DFT results

rev-vdW-DF2 run on solid Nb(C7H7)(C5H4Me) (C7H7 has SMILES C1=CC=C[CH-]C=C1), molecular solid, P21/c, 4 f.u. per primitive cell, assumed isostructural with the tantalum analogue finished: mean Nb-C bond length = 2.352 Å, shortest intermolecular C-H contact = 2.56 Å, shortest intermolecular H-H contact = 2.19 Å, shortest intermolecular C-C contact = 3.55 Å